According to DFT-PBEsol, a neutral Ti vacancy in HfTiO4 (Pmc21) (24-atom cell, from the pure elements) (remark: doubtful) has a formation energy of 16.17 eV.
At the MACE-MPA-0 (machine-learned potential) level, a neutral vacant Au site (16-fold site) in cubic CaAu5 (#216) (24-atom supercell, Ca-rich conditions) shows a formation energy of -0.16 eV.
According to DFT-PBEsol, a neutral Zn interstitial in 6H-ZnS (P63mc) (36-atom cell, S-rich) (remark: doubtful: it includes the strain energy of another functional's geometry) has a formation energy of 4.20 eV.
At the MACE-MPA-0 (machine-learned potential) level, a neutral vacant N site (site 2 of 2) in orthorhombic ordered Ga0.5Al0.5N (#26) (32-atom supercell, referenced to the pure elements) shows a formation energy of 4.28 eV.
According to MACE-MPA-0 (machine-learned potential), a neutral vacant N site (site 3 of 3) in monoclinic ordered Hf0.6Zr0.4N (#12) (30-atom supercell, referenced to the pure elements) has a formation energy of 3.36 eV.
At the DFT-PBE level, a neutral Ir-on-Pd antisite (7-fold site) in monoclinic IrPd2NiGe2 (#11) (24-atom supercell, referenced to the pure elements) shows a formation energy of 1.16 eV.
According to PET-MAD-S 1.6 (machine-learned potential), a neutral Mg vacancy in MgPb2S2Se (C2/m) (30-atom cell, from the pure elements) has a formation energy of 3.67 eV.
According to DFT-PBE, a neutral In-on-As antisite in rhombohedral In2NAs (#160) (28-atom supercell, referenced to the pure elements) has a formation energy of 0.52 eV.
At the AM05 level, a neutral vacant Al site in orthorhombic In2AlP2Sb (#44) (30-atom supercell, referenced to the pure elements) (remark: doubtful: it includes the strain energy of another functional's geometry) shows a formation energy of 2.55 eV.
According to RPBE, a neutral vacant S site (next to 4 Bi and 2 Sb) in a sheet of Bi3SbS3Te3 (20-atom supercell, referenced to the pure elements) has a formation energy of 1.60 eV.
At the PET-OMat-S (machine-learned potential) level, a neutral N interstitial in cubic Mo (#229) (32-atom supercell, referenced to the pure elements) shows a formation energy of 0.36 eV.
According to DFT-PBE, a neutral Bi-on-Ge antisite in a sheet of GeBi2Te4 (+3% equibiaxial in-plane strain on a 28-atom cell, with the pure elements as reservoirs) has a formation energy of -0.27 eV.
According to PBE+D3(BJ), a neutral vacant Bi site (site 1 of 3) in tsumoite (BiTe) (36-atom supercell, Te-rich conditions) (remark: doubtful) has a formation energy of 1.58 eV.
According to DFT-PBEsol, a neutral Si-on-Co antisite in FeSi-type CoSi (32-atom supercell, Si-rich conditions) has a formation energy of 2.20 eV.
According to PBE+D3, a neutral O interstitial in rhombohedral ordered AlP0.4As0.6 (#160) (40-atom supercell, referenced to the pure elements) (remark: doubtful: it includes the strain energy of another functional's geometry) has a formation energy of -1.91 eV.
According to PBE+D3(BJ), a neutral Sb vacancy (site 3 of 5) in InAl4Sb5 (P1) (30-atom cell, from the pure elements) (remark: doubtful: it includes the strain energy of another functional's geometry) has a formation energy of 2.79 eV.
At the SevenNet-l3i5 (machine-learned potential) level, a neutral vacant O site in orthorhombic BaScO2I (#63) (30-atom supercell, referenced to the pure elements) shows a formation energy of 4.80 eV.
According to SevenNet-0 (machine-learned potential), a neutral vacant Cu site (4-fold site) in monoclinic Cu3In2AlO6 (#12) (36-atom supercell, referenced to the pure elements) has a formation energy of 0.94 eV.
At the DFT-r2SCAN level, a neutral Pt vacancy in orthorhombic PtSi (Pnma) (32-atom cell, Pt-rich) (remark: doubtful: it includes the strain energy of another functional's geometry) shows a formation energy of 1.72 eV.
At the DFT-PBEsol level, a neutral Pt-on-Zr antisite in ZrPtSi2 (Pmn21) (32-atom cell, from the pure elements) shows a formation energy of 2.26 eV.
According to DFT-r2SCAN, a neutral vacant As site (site 6 of 7) in monoclinic GaAl6As7 (#8) (42-atom supercell, referenced to the pure elements) (remark: doubtful: it includes the strain energy of another functional's geometry) has a formation energy of 4.79 eV.
According to PBE+D3(BJ), a neutral In vacancy in InGa3Se4 (P3m1) (under -1% of biaxial strain in the (0001) plane, 32-atom cell, from the pure elements) has a formation energy of 2.87 eV.
At the SevenNet-l3i5 (machine-learned potential) level, a neutral vacant Al site (site 5 of 5) in trigonal GaAl5PAs5 (#156) (36-atom supercell, referenced to the pure elements) shows a formation energy of 0.83 eV.
According to DFT-PBEsol, a neutral vacant O site (site 7 of 7) in monoclinic La2Ti2SiO9 (#12) (28-atom supercell, referenced to the pure elements) has a formation energy of 5.87 eV.